Compound  Space group  System  Functional  Result
Ga₄As₃N  P-43m  -  PET-OMAD-S (machine-learned potential)  V/N 19.4 Å^3/atom
AlIn₂P₂As  P3m1  (11-20) slab, 10.4 Å thin film  HSE06@PBE  CBM depth below vacuum 3.96 eV
Hg₂SSe  P-4m2  neutral mercury vacancy defect, 32 atoms/cell  DFT (PBEsol)  average displacement of first-nearest-neighbor atoms away from the defect site -0.220 Å; maximum atomic displacement in the host lattice 0.320 Å
antimony trisulfide (Sb₂S₃)  C2/m  nanosheet, 1 monolayer  PBE+D3(BJ)  CBM depth below vacuum 4.71 eV
Cs₆OCl₄  R-3c  sulfur substitutional on chlorine (8-fold site), 1 in every 16 substituted  DFT (PBEsol)  net μ_spin per cell 1 Bohr magnetons; maximum local spin moment 0.222 Bohr magnetons
GeSSe  -  indium substitutional on germanium (next to 2 S and 4 Se) in a sheet, 1 in every 16 substituted  DFT (PBE)  workfunction 5.81 eV
Mg₄GeSiO₈  P3m1  tin substitutional on magnesium (site 2 of 2), 1 in every 8 substituted  PBE0@PBE  theoretical largest Eg near the Fermi energy 3.220 eV; theoretical E_LUMO − E_HOMO 3.220 eV
Ge₂CO₂  I-4m2  neutral germanium vacancy defect, 25 atoms/cell  PBE+D3  net μ_spin per cell 2 Bohr magnetons; maximum local spin moment 0.421 Bohr magnetons